W substituting for Al at the coincidence interface of NiAl(110) with bcc Ta(110), one solute atom per 0.70 nm², matched at 2:3 surface cells, rotated by 0°, Ta strained by 0.1% and 0.1% by RPBE (remark: the same calculation in r2SCAN missed its lab check; an idealized interface, with no sites tried inside the Ta; the conductor would break within itself first) → Rice-Wang embrittlement energy per solute atom, signed negative for embrittlers and positive for cohesion enhancers, solute ending up on the Ta fracture surface 2.13 eV
monoclinic HfO2 [P2_1/c, no. 14], zirconium-nitrogen pair (Zr_{Hf}–N_{i}), charge +2, spin 1/2, about C1 symmetry, nucleus: Zr with 7 O at 2.07 to 2.29 Å and 1 N at 2.40 Å, part of the defect, 2.4 Å from the atom with the most spin by HSE06 (remark: the isotropic part is numerically unsure by about 3 MHz; the isotropic part lacks core polarization) → smallest-magnitude principal value of the ⁹¹Zr hyperfine tensor 5.01 MHz, ⁹¹Zr hyperfine interaction tensor eigenvalue of second-largest magnitude 5.30 MHz, largest-magnitude principal value of the ⁹¹Zr hyperfine tensor 6.83 MHz
β-Si3N4(0001) with a mixed termination of 6.0 NH and 6.0 F per nm², etch step (*N)2(*NH)SiF + COF2(g) → (*N)2SiF2 + *NH(COF) (COF2 breaking the Si-N back bond (to *NH)), 1.50 nm² surface cell by HSE06-D3(BJ)//r²SCAN+rVV10 (remark: r2SCAN+rVV10 missed its lab check on barriers) → forward barrier from the adsorbed state 2.81 eV, energy of the transition state with respect to the infinitely separated reactants 2.51 eV, reverse activation energy 0.76 eV, overall barrier height (largest energy of any state relative to any preceding state) 2.81 eV
Al2O3 on In0.5Ga0.5As(110), Al atom (bonded to 1 F at 1.79 Å, 3 O at 1.83 to 1.90 Å and 1 As at 2.51 Å; bonded to the added F; 1.6 Å into the amorphous Al2O3 from the interface) at an As dangling bond (backed by two Ga and one In) with added F (charge -2; 0.7 Å into the amorphous Al2O3 from the interface) in a stack by r²SCAN ΔSCF on HSE06 geometries (remark: atoms' shifts narrowly missed their lab check; one small model of the interface; the alloy is an ordered stand-in; the passivant doesn't stay bonded at the defect; the defect has rebonded away from its first site; the frozen core made Al's shifts 12% off in test molecules) → Al 2p CLS vs. the same atom with the defect absent -1.30 eV
Si(100)-(2×1), with one NH2 and one H on each dimer, and every NH2 on the same side of the row, etch step (*Si)2(*SiH)Si(NH2) + HCl(g) → (*Si)2(*SiH)SiCl + NH3(g) (HCl replacing NH2), 1.18 nm² cell by HSE06-D3(BJ)//r²SCAN+rVV10 with a CCSD(T) cluster correction (remark: not checked against measurements) → energy of the separated products relative to the separated reactants -0.68 eV, energy change on forming the adsorbed products from the separated reactants -0.93 eV, desorption energy E_des of the volatile product 0.25 eV
isolated Ru adatom on strained Cu(110) (in-plane εxx = εyy = −1.5%) by transition-state theory on RPBE with r²SCAN+rVV10's prefactor (remark: not checked against measurements; the prefactor is assumed, and may be tenfold off) → per-path rate constant for adatom exchange with a surface atom at 25 °C 3.4e+08 s⁻¹, per-path rate constant for adatom exchange with a surface atom at 100 °C 2.4e+09 s⁻¹, per-path rate constant for adatom exchange with a surface atom at 250 °C 2.1e+10 s⁻¹, per-path rate constant for adatom exchange with a surface atom at 400 °C 7.1e+10 s⁻¹
I-transfer step from adsorbed WI2 to the W(110) surface, WI2* → WI* + I* by harmonic transition-state theory on RPBE//rev-vdW-DF2 (remark: a pose with a barely broken bond is lower; the barrier may be too low, as DFT didn't follow the whole path) → log10 of the reverse rate coefficient in s⁻¹ per surface site at 300 °C, for unit coverages of the reacting species 9.6
the reaction CH2CC* → CHCC* + H* on Hf/N-terminated HfN(100) by optB88-vdW//rev-vdW-DF2 (remark: not checked against measurements) → energy change of the surface reaction, each species adsorbed on its own 0.28 eV
2H-MoSe2 [P6_3/mmc, no. 194], palladium in an interstitial position (Pd_{i}) by DD-RSH-CAM (remark: a lower state may be missing; a further charge may be stable; this method missed its lab check) → only thermodynamically stable charge state 0.00 e
non-crystalline In–Ga–Zn oxide with [In]:[Ga]:[Zn] = 10:1:1, O atom (bonded to 3 In; 3.34 Å from the defect) at interstitial H (charge +1; as a hydroxyl; nearest metals In at 2.6 Å, Ga at 2.7 Å, In at 2.7 Å, In at 3.3 Å and In at 3.4 Å) by HSE06 on r²SCAN geometries (remark: such values missed their lab check; a learned potential made the glass; includes a lasting rearrangement of the glass) → ¹⁷O quadrupole coupling constant (C_Q) 4.32 MHz
Ag substituting for one Si atom at a depth of 5.4 Å in Sc-terminated ScSi(010), axes labelled so that c < a < b by r²SCAN+rVV10 on rescaled rev-vdW-DF2 geometries (remark: the same calculation in rev-vdW-DF2 missed its lab check on pure metals) → ΔE_sub (Ag from Ag(s), Si to Si(s)) 1.84 eV
interstitial carbon near the interfaces of SiO2 with the two polar faces of 4H-SiC (model 3), 4H-SiC(0001) Si-face/SiO2 interface 1, site 1.5 Å on the 4H-SiC side, 2 C and 1 Si bonds at charge +2 vs. 1 C and 3 Si bonds at charge -2 by HSE06 (remark: one site in one model; its depth differs with its charge; this method missed its lab check) → position of the 0/-1 charge transition level relative to the valence-band maximum of 4H-SiC 2.44 eV, EC − ε(0/-1) of 4H-SiC 0.69 eV, Et − Ev (0/-1), a-SiO2 4.94 eV, Ec − E(0/-1), amorphous SiO2 2.53 eV, position of the -1/-2 charge transition level relative to the valence-band maximum of 4H-SiC 3.06 eV, EC − ε(-1/-2) of 4H-SiC 0.07 eV
extra Mg atom in borophosphosilicate glass with 3 B and 2 P per 14 Si, averaged over cells with only the lowest-energy site of each counted by HSE06 on r²SCAN geometries (remark: not checked against measurements; the glass is a bond-switching model) → (0/2+) thermodynamic transition level above the valence band edge 3.60 eV
zinc-blende GeSi [F-43m], Rh on Si's site, ordered model, neutral, 1 unpaired electron by r²SCAN + T-matrix (remark: not checked against measurements; leaves out scattering by the defect's spin or reorientation; rough, as its electronic state depends on the k-points; the real, disordered material conducts heat much less well) → lowest resonance frequency of phonon scattering from scattering phase shifts, sharp and broad resonances alike 1.5 THz
clean iridium (111) surface, ordered monolayer of the carboxylic acid C7HF5O2 (R-COOH → RCOO* + ½ H2, R = pentafluorophenyl), surface density 3.93 molecules per nm², 2 in each cell by rev-vdW-DF2 (remark: this kind of calculation missed its lab check; such tilts were far too large) → tail tilt ⟨θ⟩ from the surface normal 8 deg
aqueous conversion of [Ba(NH3)(H2O)8]²⁺ (capped square antiprismatic, singlet) to [Ba(NH3)(H2O)6]²⁺ (capped trigonal prismatic, singlet), any H2O consumed or released counted as liquid water by r²SCAN-D4/SMD//B3LYP-D4 with no outer waters (remark: not checked against measurements) → standard Gibbs energy change (ΔG°, 25 °C) 4.5 kJ/mol